HSE06+D3(BJ) predicts that orthorhombic C$_4$H$_{12}$Pb in Pnma (remark: doubtful) has a hole mass (harmonic mean over directions) of 4.459 m_e. AM05 gives trigonal Ba$_3$Au$_2$Zn$_2$P$_4$ in P-3m1 a density of states within about 0.4 eV of the Fermi level of 0.177 states/eV per atom.